{"formula": "YClBr2", "sg": "C2/m", "case": "+2.25% (001) biaxial strain", "xc": "HSE06+D3", "calculated band gap E_g [eV]": 5.42}
{"formula": "Ruddlesden-Popper Ba2ZrO4", "sg": "I4/mmm", "case": "under +4.5% shear between [110] and [001]", "xc": "HSE06+BSE", "BSE refractive index at 589 nm": 2.169}
{"formula": "InMnGaF6", "sg": "P312", "case": "-1.5% (0001) biaxial strain", "xc": "r2SCAN+rVV10", "calculated band gap E_g [eV]": 2.95}
{"formula": "K2Tl3InBr6", "sg": "C2", "case": "+0.5% (001) biaxial strain", "xc": "DFT-PBEsol", "volume [Å^3/atom]": 35.2}